First-principles data

MnNi$_{5}$P (P4/mmm, #123)
functional: DFT-PBEsol
elastic stiffness constant C$_{13}$: 156.4 GPa
elastic stiffness constant C$_{33}$: 308.7 GPa
elastic stiffness constant C$_{44}$: 109.6 GPa
maximum local spin moment: 3.322 μ_B
Poisson's ratio from the Hill-averaged bulk and shear moduli: 0.304
longitudinal wave velocity of the polycrystalline aggregate: 6.431 km/s